| Compound | Symmetry | System | Functional | Remark | Result |
|---|---|---|---|---|---|
| InGaZnO4 (amorphous, low density, 5.24 g/cm³) | - | In atom (bonded to 4 O; 3.75 Å from the defect) at interstitial H (charge -1; as H on metal; nearest metals Zn at 1.6 Å, Zn at 1.7 Å, Ga at 2.7 Å, Zn at 3.1 Å and In at 3.1 Å) | DFT (r2SCAN) | such values missed their lab check, which had only other elements; a learned potential made the glass; usually not the lowest form at this charge | C_Q(¹¹⁵In) 253 MHz; EFG asymmetry parameter η 0.34 |
| a single Mo adatom on α-cristobalite SiO2(101) with 4.9 Cl per nm² | - | unreacted with the surface | rev-vdW-DF2 | the same calculation in r2SCAN+rVV10 missed its lab check; rests on an intact structure that is metastable against reacting with the surface | E_bind vs. free atom (> 0 if bound) 0.24 eV |
| gas-phase ion-pair formation e⁻ + MgEt(OH) → Mg(OH)⁻ + C2H5⁺ + e⁻ | - | - | ωB97M-V//ωB97X-D3(BJ) | not checked against measurements | thermochemical reaction threshold ΔE(0 K) 9.31 eV |
| polar orthorhombic (Pca21) Hf0.5Zr0.5O2 with Ga on 6.25% of the cation sites and compensating vacancies on 1.56% of the O sites | - | (111) film at +1% biaxial strain, one quasi-random Hf15Zr15Ga2O63 cell, uniform polarization reversal through the tetragonal structure | DFT (PBEsol) | not checked against measurements; the tetragonal structure is distorted | ferroelectric switching barrier 41.1 meV per formula unit; E_reversed − E_initial (dopants fixed in place) 32.9 meV per formula unit; spontaneous polarization P_s (half the switched charge along c) 43.7 μC cm⁻² |
| bare Ru(0001) | - | Cl atom (bonded to 3 Ru of the surface) of adsorbed atomic Cl, coverage 0.99 per nm² | RPBE ΔSCF on r²SCAN+rVV10 geometries | - | binding energy of the Cl 2p3/2 photoemission line (zero at the Fermi level, calibrated using one measured line) 198.93 eV |
| cubic BN | - | N-site O (O_N), in its lowest form at each charge | hybrid DFT (HSE06) | not checked against measurements | charge-state +1 relaxation volume, Fermi level pinned to the valence band edge 0.4 Å^3; Ω_rel for q = +1 with E_F at the conduction-band minimum 1.0 Å^3; sensitivity of the defect formation energy to biaxial tensile strain in the (001) plane, charge state +1, electron chemical potential at the VBM -17 meV/%; rate of change of formation energy with axial tensile strain, stress applied along [110] only, charge +1, electron chemical potential at the valence band maximum -8 meV/% |
| amorphous InGaZnO_x (In/Ga/Zn molar ratio 2/2/1) | - | Zn atom (bonded to 4 O at 1.92 to 2.06 Å), defect-free, quenched sample 2 | r²SCAN with semicore states | such values missed their lab check; a learned potential made the glass; the sign means little, as η is near 1 | ⁶⁷Zn NMR quadrupolar coupling parameter C_Q 27.1 MHz |
| gaseous Ir(CH3O)F5 | - | - | PW6B95-D3(BJ)//ωB97X-D3(BJ) | the doublet is spin-contaminated, so the true gap may be twice this; strong spin-orbit coupling is left out | energy of the doublet relative to the quartet 33.3 kJ/mol |
| pristine TiN(100) | - | bis(cyclopentadienyl)ruthenium adsorbed on a full inhibitor layer of acetic acid (bound by AcOH → C2H3O2* + ½ H2; 5.6 per nm²), less one molecule per cell,, 1.78 nm² cell | transition-state theory on rev-vdW-DF2//r²SCAN+rVV10 | not checked against measurements; with estimated vibrations | Arrhenius activation energy for molecular desorption (250 °C) 0.81 eV; 150 °C rate constant for desorption as the intact molecule, as log10(k/s⁻¹) 6.7; 250 °C rate constant for desorption as the intact molecule, as log10(k/s⁻¹) 8.5; 350 °C rate constant for desorption as the intact molecule, as log10(k/s⁻¹) 9.8 |
| unterminated Ru(0001) versus AlN(0001) bearing three NH2 and one NH3 per four top-layer Al atoms (one on each atom) | - | initial uptake of tricarbonyl(trimethylenemethane)ruthenium after the inhibitor 3-hexyne (100 Pa; a full layer wherever it stays), precursor at 10 Pa | transition-state theory on optB88-vdW//r²SCAN+rVV10 (no better than guessing on published processes) | r2SCAN+rVV10 missed its lab check on sticking probabilities; first steps on ideal surfaces, not a film's selectivity; this approach missed its lab check on selectivity; uptake on AlN may be too low; uptake on Ru(0001) is rough | lg of the substrate-to-substrate uptake rate ratio, Ru(0001) divided by AlN, T = 150 °C -5.1; lg of the substrate-to-substrate uptake rate ratio, Ru(0001) divided by AlN, T = 250 °C -4.4; lg of the substrate-to-substrate uptake rate ratio, Ru(0001) divided by AlN, T = 350 °C -3.9 |
| aqueous conversion of [Y(C3H2O4)(H2O)5]⁺ (capped trigonal prismatic, singlet, ligand bound by 2 carboxyl O) to [Y(C3H2O4)(H2O)8]⁺ (tricapped trigonal prismatic, singlet, ligand bound by 1 carboxyl O) | - | balanced by liquid water; ligand, in any protonation state: malonate | LC-ωPBE-D3(BJ)/SMD//B3LYP-D4 with no outer waters | not checked against measurements | standard ΔG at 25 °C 46.9 kJ/mol |
| (111)-oriented Si with 100% of its top-layer atoms carrying one CH3 apiece | - | etch step (*Si)3Si(CH3) + HF(g) + HF(g) → (*Si)2SiF(CH3) + *SiH + HF(g) (HF breaking the Si-Si back bond, with a second HF as the proton's relay), 1.15 nm² cell | r²SCAN+rVV10 | - | equilibrium length of the product's new Si-F bond 1.65 angstrom; equilibrium length of the product's new Si-H bond 1.50 angstrom |
| unmodified HfO2(-111) in the monoclinic phase | - | ordered monolayer of the phosphonic acid C6H7O3P (R-PO(OH)2 → RPO3H* + H*, R = phenyl, H* on a surface anion), 2.29 molecules per nm², 1 per cell | rev-vdW-DF2 | not checked against measurements; protons moved, so the layer isn't quite the equation's product | per-molecule reaction energy ΔE_r (from the uncoated surface and gaseous reactant, ΔE_r < 0 favorable) -3.76 eV; grafting energy per unit area from the vapour onto the ungrafted surface (negative = favourable) -8.6 eV/nm² |
| one Se atom on defective freestanding ML h-BN (single V_N) | - | the relaxed defect's two sides differ, and one is called the upper, at the transition state for passing through | r²SCAN+rVV10 | - | total magnetization 1 μB |
| amorphous In-Ga-Zn oxide (In:Ga:Zn = 1:2:1) | - | In atom (neighbours O at 2.05, 2.10, 2.13, 2.16, 2.28 and 2.51 Å; nearest metal Ga at 2.81 Å; 4.12 Å from the defect) at interstitial H (charge 0; as unbonded H; nearest metals Zn at 2.3 Å, Ga at 2.5 Å, Zn at 2.7 Å, Ga at 2.7 Å and In at 2.7 Å) | LAK on r²SCAN geometries | a learned potential made the glass; this form is never the stable one in HSE06 | N_s↑ − N_s↓ in the atom's PAW sphere 0.005 electrons; p-orbital spin population in the atom's PAW sphere 0.009 electrons; n_d↑ − n_d↓ in the atom's PAW sphere 0.002 electrons |
| adsorbed CH2CNHC on Rh(111) | - | - | optB88-vdW//rev-vdW-DF2 | the same calculation in rev-vdW-DF2 missed its lab check | formation energy w.r.t. CH4(g) + NH3(g) + H2(g) 3.85 eV |
| the gas-phase abstraction Ru(C6H6)(chd) + H → Ru(cyclo[CH2CHCHCHCHCH])(C6H6) + H2 | - | chd: 1,3-cyclohexadiene | ωB97M-V//ωB97X-D3(BJ) | - | transmission coefficient κ (Eckart tunneling, highest TS, 100 °C) 2.4; transmission coefficient κ (Eckart tunneling, highest TS, 200 °C) 1.7; transmission coefficient κ (Eckart tunneling, highest TS, 300 °C) 1.5; transmission coefficient κ (Eckart tunneling, highest TS, 400 °C) 1.3 |
| Al-doped polar orthorhombic HfO2 (Pca2₁) with Al on 6.25% of cation sites and charge-compensating vacancies on 1.56% of O sites | - | (001) film at +2% biaxial strain, one quasi-random Hf30Al2O63 cell, single domain, axis 1 the long one and 3 along the polarization as counted from fluorite | r²SCAN+rVV10 | - | clamped-ion contribution to the piezoelectric constant e33 0.49 C m⁻²; e33 (internal-strain contribution) -2.28 C m⁻²; clamped-ion C33 436 GPa |
| tetragonal (P42/nmc) ZrO2 with Sr on 3.12% of the cation sites and Mo on 3.12% of the cation sites | - | stress-free, one quasi-random Zr30SrMoO64 cell | DFT-LDA | the same calculation in r2SCAN+rVV10 missed its lab check | one third of the trace of the static dielectric tensor at fixed strain 37.2; lowest principal static κ at fixed strain 24.0; intermediate principal static dielectric constant at constant strain 39.9; largest principal static ε_r at constant strain 47.6 |
| the reaction SiBrCH3* → CH3* + SiBr* on Si-terminated tetragonal WSi2(112) | - | - | rev-vdW-DF2 | not checked against measurements | ΔE_rxn (species adsorbed separately) -0.14 eV |
| β-Si3N4(0001) surface with OH and NH densities of 6.0 and 6.0 nm⁻², respectively | - | reaction O-H* + HfCp(NMe2)3 → O-Hf(C5H5)(NMe2)2* + HNMe2 (HfCp(NMe2)3 = (cyclopentadienyl)tris(dimethylamido)hafnium), 1.50 nm² cell, gas at 10 Pa | transition-state theory on optB88-vdW//r²SCAN+rVV10 | r2SCAN+rVV10 missed its lab check on sticking probabilities; an upper limit; no saddle was found; the slab has a lower form | base-10 logarithm of the reactive sticking coefficient, 250 °C 0.0 |
| AlN(10-10), with one OH on each top Al and one H on each top N | - | Si atom (in Cl3Si; bonded to 3 Cl, and to O of the surface) of reacted SiCl4 (split into Cl3Si (on O) and Cl (with no bond to the surface)), coverage 1.08 per nm² | HSE06 ΔSCF on r²SCAN+rVV10 geometries | its lab check passed, but had no case like this; the surface is metastable, as it has a lower form; other products may be lower | E_B(Si 2p3/2) (adsorbate-free surface E_vac = 0, calibrated to one experimental line) 107.86 eV |
| intermediate formed when SiH4 oxidatively adds to RhCl3 in the gas phase to afford RhH(SiH3)Cl3 | - | singlet, with both the old and the new bonds | ωB97M-V//ωB97X-D3(BJ) | not checked against measurements; a ground state's spin is unsure | relative enthalpy ΔH at 298 K (isolated reactants taken as zero) -62.2 kJ/mol |
| La3Pt4 | R-3 | r2SCAN structure | LAK | - | ρλ along the a axis at constant λ 37.8 ×10⁻¹⁶ Ω m²; c-axis ρ₀λ figure of merit in the constant-mean-free-path approximation 21.5 ×10⁻¹⁶ Ω m²; constant-mean-free-path ρλ (harmonic mean over the three principal axes) 30.2 ×10⁻¹⁶ Ω m² |
| Cu | Fm-3m | under a constant hydrostatic tension of 2 GPa, in tension along [100], other stresses relaxed, stress and strain counted from the hydrostatic state | DFT (PBEsol) | past the first instability in r2SCAN | true axial stress σ_t under 27.5% tensile strain 25.4 GPa; true axial stress σ_t under 30% tensile strain 26.3 GPa; true axial stress σ_t under 32.5% tensile strain 26.9 GPa; true axial stress σ_t under 35% tensile strain 27.2 GPa; true axial stress σ_t under 37.5% tensile strain 27.3 GPa; true axial stress σ_t under 40% tensile strain 27.1 GPa |
| gas-phase dissociative ionization e⁻ + Zn(SMe)2 → Zn(SMe)⁺ + SMe + 2 e⁻ | - | - | CCSD(T)//ωB97X-D3(BJ) | not checked against measurements | thermochemical reaction threshold ΔE(0 K) 11.14 eV |
| elementary step CH3N(CH3)CH2CN(CH3)CH3* → CH3N(CH3)CH2C* + N(CH3)2* on NiAl(110) with mixed Al/Ni termination | - | - | harmonic transition-state theory on r²SCAN+rVV10//rev-vdW-DF2 | the same calculation in rev-vdW-DF2 missed its lab check on barriers | decadic logarithm of the forward rate coefficient in s⁻¹ at 200 °C 7.8; decadic logarithm of the forward rate coefficient in s⁻¹ at 300 °C 8.9; decadic logarithm of the forward rate coefficient in s⁻¹ at 400 °C 9.6; log10 of the site-normalized backward rate constant in s⁻¹ at unit coverages, 300 °C 5.3 |
| MoSi2 | I4/mmm | Si-site Ru (Ru_Si), rich limits set by the pure elements or spontaneous vacancies, ignoring other compounds | optB86b-vdW on r²SCAN geometries | not checked against measurements; may not be converged with the cell's size | defect formation energy of dissolved Ru, Mo-rich chemical potentials, bulk Ru reference 2.62 eV; defect formation energy of dissolved Ru, Si-rich chemical potentials, bulk Ru reference 3.31 eV |
| the gas-phase dissociative electron attachment e⁻ + SiF3(NCO) → SiF3 + NCO⁻ | - | - | r²SCAN-D4//ωB97X-D3(BJ) | not checked against measurements | thermochemical reaction threshold ΔE(0 K) 1.92 eV |
| clean (010)-oriented NiSi surface (Pnma convention, b shorter than a and c) | - | C atom (in C10H10Ru; bonded to H and 2 C, and to Si of the surface) of reacted RuCp2 (rearranged), coverage 0.89 per nm² | r²SCAN+rVV10 | the thin slab distorts; the surface is metastable, as it has a lower form; other products may be lower | d_C-H 1.11 angstrom; d_C-C 1.51 angstrom; C–Si(surf) bond length 1.92 angstrom; vertical distance above the highest heavy atom of the adsorbate-free surface 1.9 angstrom |
| LaF3(0001) | - | ligand transfer F* + SiCl(CH3)3 → Cl* + SiF(CH3)3, which hands Cl to a top La atom (originally bonded to 9 F), 1.33 nm² cell | ωB97M-V//r²SCAN+rVV10 | not checked against measurements | E_ads of the reactant prior to reaction (more negative = stronger binding) -0.65 eV; reaction energy from the separated reactants to the separated products -0.60 eV; ΔE from separated reactants to adsorbed products, prior to desorption -0.31 eV |
| bare Mo(110) surface | - | reaction AlEt3 → AlEt2* + Et* (AlEt3 = triethylaluminium) at a full inhibitor layer of butanethiol (bound by BuSH → C4H9S* + ½ H2; 5.9 per nm²), less one molecule per cell,, 1.54 nm² cell | rev-vdW-DF2//r²SCAN+rVV10 | not checked against measurements; the inhibitors move aside, over an unknown barrier; the top may be a constrained point on the way into the layer | ΔE_TS (vs. separated reactants) 2.95 eV; increase in TS energy caused by the inhibitor, relative to the uninhibited surface, each at its best site 5.11 eV |